1. amorphous SiO_x (x = 1.5) in a supercell of composition Si44O66, reaction Si-Si + NH3 → Si-NH2 + H-Si of one molecule with one Si-Si bond, at one 2.33 Å bond picked as typical, with the attacked Si bonded to 3 O and 1 Si, and the leaving Si to 1 O and 3 Si at angles of 104°, 108° and 114° to the bond, with the molecule beside it, before it reacts: r²SCAN+rVV10 (remark: the glass is a bond-switching model; other bonds change too) distance between the attacked and leaving Si atoms 2.33 Å, Si(attacked)–N(molecule) distance 3.77 Å, N–H distance (N from the molecule, H the transferred atom) 1.02 Å, d(Si_leaving–H_transferred) 4.24 Å
2. amorphous hydrogenated silicon carbide (a-SiC:H) containing 42 at.% hydrogen (Si40C44H60 model), reaction Si-Si + H2O → Si-OH + H-Si of one molecule with one Si-Si bond, at one 2.39 Å bond picked for a low transition state, with the attacked Si bonded to 2 C and 2 Si, and the leaving Si to 1 H, 2 C and 1 Si at angles of 98°, 116° and 116° to the bond, with the molecule beside it, before it reacts: r²SCAN+rVV10 (remark: the glass is a bond-switching model) distance between the attacked and leaving Si atoms 2.38 Å, Si(attacked)–O(molecule) distance 4.29 Å, O–H distance (O from the molecule, H the transferred atom) 0.97 Å, d(Si_leaving–H_transferred) 5.51 Å
3. hydrogenated amorphous silicon, with 10% H (modelled as H12Si108), reaction Si-Si + H2 → Si-H + H-Si of one molecule with one Si-Si bond, at one 2.36 Å bond picked as typical, with the attacked Si bonded to 4 Si, and the leaving Si to 4 Si at angles of 88°, 102° and 111° to the bond, in the product: r²SCAN+rVV10 (remark: a learned potential made the glass; other bonds change too) distance between the attacked and leaving Si atoms 3.21 Å, internuclear distance r between the target silicon and the molecule's hydrogen atom that attacks it 1.61 Å, interatomic distance between the reacting molecule's attacking H and the migrating H 2.42 Å, d(Si_leaving–H_transferred) 1.54 Å
4. silicon-rich hydrogenated amorphous silicon nitride (SiN:H) with 13% H (modelled as Si52N56H16), reaction Si-Si + HF → Si-F + H-Si of one molecule with one Si-Si bond, at one 2.6 Å bond picked for a low transition state, with the attacked Si bonded to 2 N and 2 Si, and the leaving Si to 1 N and 3 Si at angles of 109°, 112° and 126° to the bond, with the molecule beside it, before it reacts: r²SCAN+rVV10 (remark: the glass is a bond-switching model) distance between the attacked and leaving Si atoms 2.59 Å, Si(attacked)–F(molecule) distance 3.55 Å, F–H distance (F from the molecule, H the transferred atom) 0.98 Å, d(Si_leaving–H_transferred) 3.98 Å
5. amorphous SiO_x (x = 1.75) in a supercell of composition Si40O70, reaction Si-Si + HF → Si-F + H-Si of one molecule with one Si-Si bond, at one 2.38 Å bond picked as typical, with the attacked Si bonded to 3 O and 1 Si, and the leaving Si to 3 O and 1 Si at angles of 109°, 110° and 117° to the bond, in the product: r²SCAN+rVV10 (remark: the glass is a bond-switching model) distance between the attacked and leaving Si atoms 3.45 Å, Si(attacked)–F(molecule) distance 1.60 Å, F–H distance (F from the molecule, H the transferred atom) 2.31 Å, d(Si_leaving–H_transferred) 1.45 Å